{"formula": "B1 MgO", "case": "Na dopant on a Mg site, in its lowest form at each charge", "xc": "HSEsol", "remark": "not checked against measurements", "acceptor ionization energy (0/-) [eV]": 0.24, "rate of change with pressure of E_T − E_V for the (0/-1) level [meV/GPa]": 1, "∂(E_CBM − ε(0/-1))/∂P [meV/GPa]": 62}
{"formula": "CCCC(a) → 2 C2(a) over Mo(321)", "xc": "harmonic transition-state theory on rev-vdW-DF2", "remark": "this method missed its lab check on barriers", "base-10 logarithm of the forward reaction rate constant in s⁻¹ at 200 °C": 10.6, "base-10 logarithm of the forward reaction rate constant in s⁻¹ at 300 °C": 11.0, "base-10 logarithm of the forward reaction rate constant in s⁻¹ at 400 °C": 11.3, "log10(k_rev/s⁻¹) at 300 °C, per site at unit coverages": 1.8}
{"formula": "second TS of F⁻-induced Si–Ge bond scission in aqueous SiHF2-GeH3 (a molecular model of SiGe)", "case": "3 further explicit waters, etchant at 1 mol/L, associative path; at this point: Si-O forms", "xc": "ωB97M-V/SMD//B3LYP-D4", "WBI(Si–Ge_leaving)": 0.83, "IAO charge on the central Si atom [e]": 1.43, "IAO charge on the leaving Ge [e]": 0.06, "bond order (Wiberg) of the nascent Si–O bond": 0.16}
{"formula": "wurtzite Al0.67Sc0.33N(0001) film sandwiched between two Al(111) electrodes under short-circuit boundary conditions", "case": "8 cation planes thick, ordered alloy with zigzag chains of the rarer cation, fcc Al strained to fit the film, abrupt single-domain model, with 1 N added for each outermost cation at its top interface, polarized away from the top interface, planes counted from the interface that the polarization points away from", "xc": "r²SCAN+rVV10", "remark": "not checked against measurements; an electrode reconstructed", "layer-resolved density of states at E_F for cation layer 1 [per eV per cation]": 0.0015, "layer-resolved density of states at E_F for cation layer 2 [per eV per cation]": 0.00012, "layer-resolved density of states at E_F for cation layer 3 [per eV per cation]": 2.9e-05, "layer-resolved density of states at E_F for cation layer 4 [per eV per cation]": 1.7e-05, "layer-resolved density of states at E_F for cation layer 5 [per eV per cation]": 0.00012, "layer-resolved density of states at E_F for cation layer 6 [per eV per cation]": 0.00064}
{"formula": "wurtzite GaN", "sg": "P6_3mc", "case": "Fe dopant on a Ga site next to a N vacancy, charge +1, spin 5/2, about Cs symmetry, nucleus: Ga with 3 N at 1.93 to 1.94 Å, 3.21 Å from the atom with the most spin, mean of 2 alike", "xc": "DD-PBE0 on HSE06 geometries", "remark": "the isotropic part lacks core polarization", "Fermi contact term for ⁶⁹Ga [MHz]": 21.2, "⁶⁹Ga anisotropic hyperfine parameter b (A∥ = a + 2b) [MHz]": 2.28}
{"formula": "gaseous PtCl2(CO)⁻", "case": "doublet, anion of: carbonyldichloroplatinum", "xc": "ωB97X-D3(BJ)", "Hirshfeld spin population on the carbonyl ligand": 0.06}
{"formula": "α-Al2O3", "case": "interstitial H (H_i) diffusion, path: the lowest for long-range travel, charge +1", "xc": "PBEsol", "remark": "not checked against measurements", "lowest principal value of the migration dipole tensor, P_saddle − ⟨P_ground⟩ with the ground state averaged over its orientations (positive when it dilates the lattice) [eV]": -3.9, "intermediate principal component of the activation elastic dipole, saddle point minus orientation-averaged ground state (positive if it expands the crystal) [eV]": -1.3, "highest principal value of the activation elastic dipole tensor (saddle point minus orientation-averaged ground state, positive for expansion) [eV]": 7.4}
{"formula": "c-BN", "case": "B vacancy next to a H interstitial defect, in its lowest form at each charge", "xc": "r2SCAN", "remark": "not checked against measurements", "acceptor ionization energy (0/-) [eV]": 1.39, "rate of change with pressure of E_T − E_V for the (0/-1) level [meV/GPa]": 0, "∂(E_CBM − ε(0/-1))/∂P [meV/GPa]": 3}